DFT results

DFT-PBEsol run on zinc silicon nitride (ZnSiN₂) (space group R3m), Al incorporated on the Si sublattice (AlSi), sublattice concentration 1/7 finished: calculated largest gap near EF = 1.021 eV, calculated occupied-unoccupied gap = 0.000 eV
HSE06@PBE run on SiCO₄ (space group C222₁), N incorporated on the O sublattice (NO) (site 1 of 2), 12.5% N-doped finished: calculated largest gap near EF = 4.530 eV, calculated occupied-unoccupied gap = 2.887 eV, total spin moment per cell = 1 Bohr magnetons, highest spin moment of any atom = 0.295 Bohr magnetons